DFT-r2SCAN gives the indium chromium oxide InCrO3 (R-3) a shear modulus of 85 GPa and a Young's modulus of 224 GPa.
the study of a defect (r2SCAN, along one configuration coordinate) gives the point defect In_Sn in barium tin oxide BaSnO2 (P2_1/c) a defect's Huang-Rhys factor of 13.8 and a room-temperature width of the acceptor's emission band of 0.48 eV.